| crystal | case | functional | remark | energy relative to the monoclinic film [meV per formula unit] |
|---|---|---|---|---|
| Al,Ta co-doped antipolar orthorhombic Pbca Hf0.5Zr0.5O2 with 6.25% Al and 6.25% Ta on the cation sites | lattice-matched to the polar phase's (001) plane under +2% biaxial strain, own minimum-energy orientation, cation disorder from a single Hf14Zr14Al2Ta2O64 SQS | r2SCAN | not checked against measurements | 103.4 |